Computed values

1. SiBMgON glass (28.4 at.% Si, 8.3 at.% B, 5 at.% Mg, 26.2 at.% O and 32 at.% N): r²SCAN (remark: a learned potential made the glass) static k value 6.62
2. ITZO glass (Sn:In:Zn = 44:39:17): r²SCAN+rVV10 (remark: a learned potential made the glass) ρ 6.556 g/cc, E 101 GPa, average cation CN 5.52, bond length averaged over all bonds 2.090 Å, per-atom formation energy -1.73 eV/atom
3. amorphous Zr68Al17Sc15 oxide: r²SCAN with HSE06's shift (remark: a learned potential made the glass) calculated Tauc bandgap Eg 5.14 eV, refractive index (633 nm) 2.111
4. amorphous Si6Se73Te21: r²SCAN with HSE06's shift (remark: a learned potential made the glass) refractive index (1550 nm) 3.143
5. amorphous Al59Ge27Si14 oxide: r²SCAN with HSE06's shift (remark: a learned potential made the glass) calculated Tauc bandgap Eg 4.77 eV, refractive index (633 nm) 1.692
6. silicon aluminum titanium zirconium oxide glass (Si0.5Al0.23Ti0.22Zr0.05O1.885): r²SCAN+rVV10 (remark: a learned potential made the glass) ρ 2.798 g/cc, E 76.0 GPa, average cation CN 4.33, bond length averaged over all bonds 1.752 Å, per-atom formation energy -3.09 eV/atom
7. silicon aluminum potassium oxide glass (Si0.5Al0.29K0.21O1.54): r²SCAN+rVV10 (remark: a learned potential made the glass) ρ 2.336 g/cc, E 57.6 GPa, average cation CN 4.72, bond length averaged over all bonds 2.088 Å, per-atom formation energy -2.99 eV/atom
8. aluminum germanium niobium oxide glass (Al0.74Ge0.15Nb0.11O1.685): r²SCAN with HSE06's shift (remark: a learned potential made the glass) calculated Tauc bandgap Eg 4.71 eV, refractive index (633 nm) 1.771
9. yttrium silicon oxide glass (Y0.9Si0.1O1.55): r²SCAN+rVV10 (remark: a learned potential made the glass) ρ 4.931 g/cc, E 107 GPa, average cation CN 5.99, bond length averaged over all bonds 2.247 Å, per-atom formation energy -3.75 eV/atom
10. Bi-La-O glass (cation ratio Bi:La = 52:48): r²SCAN+rVV10 (remark: a learned potential made the glass) ρ 7.171 g/cc, E 53.9 GPa, average cation CN 5.47, bond length averaged over all bonds 2.365 Å, per-atom formation energy -2.44 eV/atom
11. amorphous Fe78P13Nb9: r²SCAN (remark: a learned potential made the glass) ρ 7.442 g/cc, average CN 12.5, bond length averaged over all bonds 2.616 Å, per-atom formation energy -0.0521 eV/atom
12. amorphous As20Te42S20Se18: r²SCAN+rVV10 (remark: a learned potential made the glass) ρ 4.657 g/cc, E 15.7 GPa, average CN 2.30, bond length averaged over all bonds 2.528 Å, per-atom formation energy 0.0453 eV/atom